Computed values

Within r2SCAN+rVV10, the reaction O-AlMe(OH)* + H2O → O-Al(OH)2* + CH4 (co-reactant's ligand exchange; following O-H* + AlMe3 → O-AlMe2* + CH4 and then O-AlMe2* + H2O → O-AlMe(OH)* + CH4; the grafted Al is bonded to one O and one OH of the surface) on α-cristobalite SiO2(101) with 4.9 single silanols per nm² (1.63 nm² cell) (remark: not checked against measurements) is found to have a reaction energy from separated reactants to separated products of -1.41 eV, a ΔE from infinitely separated reactants to infinitely separated products for the best of the sites tested of -1.52 eV, a pre-desorption reaction energy E<sub>rxn</sub> (vs. separated reactants) of -1.57 eV and a gaseous product desorption energy of 0.15 eV.
Within RPBE on r2SCAN geometries, B on Zr's site in amorphous ZrB2 (mean over sites) (remark: not checked against measurements; a learned potential made the glass; some hops don't start from their lowest state; sites were chosen for an easy hop of the host's atom) is found to have a barrier to jump into a neighbouring Zr vacancy of 0.72 eV.
Within HSE06 on r2SCAN+rVV10 geometries, polar orthorhombic (Pca21) ZrO2 with N on 3.12% of the anion sites and compensating vacancies on 1.56% of the O sites (clamped to the polar phase's (001) plane at 0% biaxial strain, in its own lowest orientation, Zr32O61N2 cell) (remark: not checked against measurements) is found to have a HOMO energy relative to the polar Pca2_1 film, anion-aligned of 0.00 eV and an anion-aligned conduction band edge, with the polar Pca21 film's conduction band edge as zero of 0.00 eV.
The C<sub>O</sub>–Ca<sub>Al</sub> complex in corundum (Al<sub>2</sub>O<sub>3</sub>) (charge 0, spin 1/2, about C1 symmetry, nucleus: O with 3 Al at 1.82 to 2.07 Å, 2.38 Å from the atom with the most spin) was studied in HSE06 hybrid DFT (remark: this charge is never the stable one), where its ¹⁷O principal hyperfine coupling constant (smallest in magnitude) equals -58.6 MHz, its principal component of A(¹⁷O) with the second-largest magnitude equals -59.1 MHz, its ¹⁷O A-tensor eigenvalue of largest magnitude equals -116 MHz and its A<sub>iso</sub>^core(¹⁷O) equals 15.1 MHz.
Within r2SCAN meta-GGA, a Ga atom (bonded to 5 O; to 4 O without the defect; 2.28 Å from the defect) at interstitial H (charge +1; as a hydroxyl; nearest metals Ga at 2.3 Å, In at 2.5 Å, In at 2.5 Å, Ga at 2.6 Å and Ga at 2.8 Å) in amorphous phase of In-Ga-Zn-O with 1:4:1 cation stoichiometry (remark: not checked against measurements; a learned potential made the glass; without the cell's charged background, about 0.2 eV higher per unit of positive charge; with the core hole its sign may differ) is found to have an initial-state contribution to the Ga 1s binding energy shift from the average over Ga atoms in the defect-free film of 0.23 eV and an initial-state Ga 1s core-level shift (CLS) from the same atom's binding energy in the pristine structure of 0.38 eV.
A Cl atom (in Cl4W; bonded to W, and to Ni of the surface; Cl-W 2.31 Å, Cl-surface Ni 2.29 Å) of reacted WCl5 (split into Cl4W (on Ni and Si) and Cl (on Si)) on bare NiSi(010), in the setting Pnma, whose b is the shortest axis (coverage 0.89 per nm²) was studied in RPBE ΔSCF on r2SCAN+rVV10 geometries (remark: its lab check passed, but had no case like this; the thin slab distorts; the surface is metastable, as it has a lower form; other products may be lower), where its Cl 2p3/2 binding energy (referenced to the Fermi level, calibrated to one measured line) equals 199.13 eV.
Within DD-RSH-CAM, Cr<sub>Al</sub> in ordered AlSb<sub>0.5</sub>As<sub>0.5</sub> in P-4m2 (atomically ordered alloy) (remark: spin-orbit coupling matters here, and is left out; less sure for a partly filled d or f shell; this method missed its lab check) is found to have an E(−/0) - E<sub>VBM</sub> of 0.74 eV and an E<sub>CBM</sub> - E(−/0) of 0.69 eV.
The Ta<sub>Hf</sub>–H<sub>i</sub> complex in ordered Hf<sub>0.5</sub>Zr<sub>0.5</sub>O<sub>2</sub> in Pc (polar orthorhombic phase, Hf and Zr in alternate (001) planes, charge 0, atom: Zr with 7 O at 2.05 to 2.36 Å and 1 H at 2.15 Å, 2.2 Å from the defect) was studied in HSE06 ΔSCF on r2SCAN geometries (remark: such values missed their lab check, which had only other elements), where its Zr 3d binding energy shift with respect to the pristine bulk equals 0.02 eV.
An In atom (bonded to 6 O at 2.10 to 2.29 Å) (the lower in coupling of 2 such) in amorphous In2O3 (defect-free, quenched sample 7) was studied in r2SCAN meta-GGA (remark: such values missed their lab check, which had only other elements; a learned potential made the glass), where its ¹¹⁵In quadrupole coupling C_Q (eQV_zz/h) equals 93 MHz and its η (EFG) equals 0.77.
Zr migration by the vacancy mechanism in MoP in P-6m2 (on Mo's site, paired with a vacancy of Mo, rich limits set by the pure elements or spontaneous vacancies, ignoring other compounds) was studied in r2SCAN meta-GGA (remark: this method missed its lab check; a structure wasn't relaxed in its final electronic state; diffusion in real samples may be far faster), where its activation energy for diffusion including vacancy formation in the molybdenum-rich limit equals 6.28 eV and its activation energy for diffusion including vacancy formation in the phosphorus-rich limit equals 4.87 eV.
Within r2SCAN meta-GGA, Mo in fcc Cu (at the Σ3 (112)[1-10] STGB) (segregant areal density 1.6 nm^-2) (remark: this method missed its lab check) is found to have a segregation energy at the most favorable segregation site, referenced to the lowest-energy bulk Cu site (negative means segregation is favorable) of -0.22 eV.
The reaction Ga-O + H2S → Ga-SH + H-O of one molecule with one Ga-O bond in Ga<sub>2</sub>O<sub>3</sub> with an amorphous structure (for one representative 2.01 Å Ga–O bond, attacked Ga coordinated by 6 O, leaving O by 3 Ga, at 107° and 131° to the breaking bond) was studied in PBE0-D3(BJ) on r2SCAN+rVV10 geometries (remark: barely checked against measurements; a learned potential made the glass; other bonds change too; probably about 0.2 eV too low, to judge by coupled cluster on molecules; the search is unsure in glasses with a metal), where its barrier height ΔE‡ relative to the infinitely separated molecule and glass equals 2.75 eV and its barrier height from the molecule's lowest-energy configuration adjacent to the bond equals 0.24 eV.